Computed values

With DFT-PBEsol, we obtain for a (010)-oriented surface of orthorhombic MnFe2Co8Ni (space group #35) (thickness t = 15.7 Å) a density of states within about 0.2 eV of the Fermi level of 1.385 states/eV per atom, a spin polarisation near the Fermi level of -28.27 % and a largest spin moment on one atom of 2.910 μB.